Simulation summary

Within DFT (LDA), a sheet of In2Ga4Te5Se in Cm (2 layers) is found to have a calculated electronic band gap of 1.1 eV.

Within HISS, Pt incorporated on the Ir sublattice (PtIr) (11-fold site) in Mg2Ta2Ir3 in R-3m (1 in 12) is found to have a DOS near EF (about ±0.4 eV) of 0.239 states/eV per atom.

RbMgRhCl6 in P312 was studied in SevenNet-0 (machine-learned potential), where its lowest Γ-point phonon frequency excluding acoustic modes (imaginary reported as negative) equals 52.69 cm-1.

Within SOGGA, Mn2Fe2Pt4Ni5 in Cm is found to have a calculated electronic band gap of 0.0 eV.

Pb2CdTe3 in Immm was studied in DFT-r2SCAN, where its a equals 4.498 angstrom, its b equals 6.467 angstrom, its c-axis lattice parameter equals 13.46 angstrom, its ρ equals 7.717 g/cm^3, its mean nearest-neighbour distance equals 3.117 angstrom and its minimum atomic pair distance r_min equals 3.047 angstrom.

Within DFT-r2SCAN, Cl incorporated on the O sublattice (ClO) in Ra2ScPtO6 in Fm-3m (1 in 24) is found to have a ΔE_sub of 1.3 eV.

Within HSEsol, Ga2Al2PAs3 in Pmm2 is found to have a volume per atom of 22 Å3/atom.

The (100) surface of PtCu3 in I4/mmm (5.6 Å film) was studied in r2SCAN+D3(BJ)+SOC (remark: doubtful: it includes the strain energy of another functional's geometry), where its E_surf equals 2.4 J/m^2.

Within PET-OMAD-S (machine-learned potential), MgPb7Se7S in Cm is found to have a bulk modulus of 48 GPa.

Pb2HgSnTe2Se2 in P2/m was studied in DFT (LDA) (remark: doubtful: it includes the strain energy of another functional's geometry), where its mixing energy relative to Pb2HgSnTe4 and Pb2HgSnSe4 in the P2/m structure equals 6.391 meV/atom.

A neutral vacancy on the Te sublattice (VTe) (site 3 of 4) in MgHg4SeTe4 in Imm2 (30-atom cell) was studied in DFT-PBEsol, where its calculated maximum bandgap in the neighbourhood of the Fermi energy equals 0.436 eV and its calculated HOMO-LUMO gap equals 0.436 eV.

A neutral N interstitial in HfNb2WN4 in P-6m2 (32-atom cell, from the pure elements) was studied in DFT-PBEsol, where its energy of formation equals 2.6 eV.